## single Zn adatom at an A step (with a square microfacet) of Al(111)
GGA-PBEsol results
remark: the same calculation in r2SCAN+rVV10 missed its lab check on metal adatoms
energy change on adsorbing a free atom at the step's foot (negative if bound): -1.607 eV

## individual Cr adatom at the Pd(111) B-step with triangular microfacets
r2SCAN+rVV10 results
remark: this method missed its lab check on metal adatoms; the adatom is metastable, as it's lower once it enters or rearranges the surface; the slab's magnetism may be an artefact
energy change on adsorbing a free atom at the step's foot (negative if bound): -3.859 eV

## individual Ni adatom at the Ag(111) B-step with triangular microfacets
RPBE results
remark: the same calculation in r2SCAN+rVV10 missed its lab check on metal adatoms
energy change on adsorbing a free atom at the step's foot (negative if bound): -2.672 eV

## individual Au adatom at the Rh(111) B-step with triangular microfacets
RPBE results
remark: the same calculation in r2SCAN+rVV10 missed its lab check on metal adatoms
energy change on adsorbing a free atom at the step's foot (negative if bound): -2.853 eV